DFT results

Task: estimate the DFT-PBEsol result for 4H-silicon carbide (started as P63mc (form 1)).
Answer: energy relative to the R3m structure -0.34 meV/atom

Q: What does rVV10 give for germanium telluride (space group P6_3mc, no. 186)?
A: The energy relative to the R3m structure is 156.8 meV/atom.